Calculated properties

[PET-MAD-S 1.6 (machine-learned potential)] chalcopyrite cadmium germanium arsenide, Cu_Ge, 1 out of 8: substitution energy = 1.30 eV
[PBEsol] ilmenite cadmium metastannate in R-3, P_Cd, 1 out of 8: substitution energy = 1.33 eV
[PBEsol] VCo4Ni in C2/m (remark: doubtful): density of states within about 0.4 eV of the Fermi level = 1.206 states/eV per atom, spin polarisation near the Fermi level = -38.52 %, largest spin moment on one atom = 1.276 μB, energy of mixing from VNi5 and VCo5 in the C2/m structure = 12.20 meV/atom
[MACE-MPA-0 (machine-learned potential)] nickel disilicide in Fm-3m, (311) facet, 4.9 Å thick film: surface energy = 1.42 J/m²
[PBEsol] SiC in Amm2, neutral C vacancy (next to 4 Si), 48-atom cell, C-rich: formation energy = 1.48 eV
[MS-PBEl] AuLaO in P4/nmm (remark: doubtful: it includes the strain energy of another functional's geometry): formation energy = -2.21 eV per atom
[r²SCAN] Sc7SiZr in Fmm2: formation energy = -0.12 eV per atom
[HSEsol] MoTa5W6 in Immm, (001) facet, 6.8 Å thick film: density of states within about 0.2 eV of the Fermi level = 0.760 states/eV per atom
[PBEsol] CuSeY2 in Cmcm, (100) facet, 11.6 Å thick film: density of states within about 0.2 eV of the Fermi level = 0.779 states/eV per atom
[PBEsol] silver difluoride, (010) film, ≈11 Å thick, F → Br substitution at the outermost F sites: work function = 6.21 eV
[HSE06] tantala in Pmmn, Cr_Ta, 12.5% Cr substitution: lattice constant a = 3.817 Å, lattice constant b = 12.75 Å, lattice constant c = 3.888 Å, mean distance from the doped site to its 6 nearest neighbours = 1.878 Å, change in volume per atom = -1.867 %
[mBEEF] AgSrTe3V in P21/m, (100) facet, 7.6 Å thick film (remark: doubtful): work function = 4.81 eV